When a (110)-oriented surface of Br₄ITl₅ (I4/mmm) (6.6 Å film) is calculated with HSE06 hybrid DFT, the calculated bandgap is 3.51 eV.

We ran HSE06 hybrid DFT on Te substituting for Cu in T′-La2CuO4 (I4/mmm) (1 in 5) (remark: doubtful: the average over energy may be far from the value at the Fermi level itself, and can even change the other way) and found that its density of electronic states g(E) within roughly 0.4 eV on either side of the Fermi level is 0.089 states/eV per atom.

When AlGeTa₄ (P4/mcc) is calculated with HSE06 hybrid DFT, the density of electronic states g(E) within roughly 0.4 eV on either side of the Fermi level is 0.443 states/eV per atom.

We ran r2SCAN meta-GGA on Ir(Te) in alpha-O₂Te (P4₁2₁2) (6.25% Ir) and found that its total magnetization of the cell is 1 μ_B and its largest atomic spin magnetic moment is 0.524 μ_B.

We ran GGA-PBEsol on the (010) surface of MgHgZnS3 (Imm2) (6.0 Å film) and found that its electron affinity χ is 3.99 eV.

When InRu₂Y₃ (P4/mmm) is calculated with PET-OMat-S (machine-learned potential), the E_form is -0.42 eV per atom.

We ran r2SCAN meta-GGA on Ge(Ga) (site 3 of 7) in As₂Ga₇P₃Sb₂ (Cm) (14.3% Ge) and found that its lattice parameter a is 17.20 Å, its b-axis length is 4.205 Å, its c lattice constant is 9.768 Å, its average bond length at the dopant site (4 nearest neighbors) is 2.466 Å and its change in average atomic volume is 1.229 %.

We ran HSE03 on a (110)-oriented surface of AgBiIn (F-43m) (9.6 Å film) (remark: doubtful) and found that its density of electronic states g(E) within roughly 0.2 eV on either side of the Fermi level is 0.494 states/eV per atom.

We ran r2SCAN+rVV10 on a neutral Nb-on-Mg antisite in MgNbOsGa (F-43m) (32-atom cell) (remark: doubtful: the moment doesn't fit the electron count, so bands are partly filled on this k-mesh) and found that its total magnetization of the cell is 1.668 μ_B and its largest atomic spin magnetic moment is 0.685 μ_B.

When the (010) surface of HfCoSi (Pnma) (5.7 Å film) is calculated with vdW-DF2, the surface formation energy is 1.97 J m-2.

We ran r2SCAN meta-GGA on Y2NiZnO6 (R-3) and found that its E_form is -2.53 eV per atom.

When Va(U)⁰ in As₄U₃ (I-43d) (28-atom cell, As-rich) is calculated with mBEEF (remark: doubtful: it includes the strain energy of another functional's geometry), the E_f is 1.14 eV.

When Pd(Au) in Ag₂Au (Fddd) (1 in 8) is calculated with GGA-PBEsol, the substitution energy E_sub is -0.05 eV.

We ran GGA-PBEsol on Ni₃Sn₇ (Im-3m) (remark: doubtful) and found that its density of electronic states g(E) within roughly 0.4 eV on either side of the Fermi level is 0.508 states/eV per atom.

We ran GGA-PBEsol on a thin (10-10)-oriented layer of CuRh₃Ti₂ (about 7 Å thick ({211} on the underlying cubic axes), with Ag for the outermost Cu) and found that its density of electronic states g(E) within roughly 0.2 eV on either side of the Fermi level is 0.818 states/eV per atom.

We ran r2SCAN meta-GGA on a neutral Ba vacancy (next to 5 Ag and 2 Cu) in Ba4Ag3Cu (Pmm2) (32-atom cell) and found that its mean outward NN displacement Δr around the defect is 0.074 Å and its maximum displacement of a host atom from its unrelaxed position is 0.225 Å.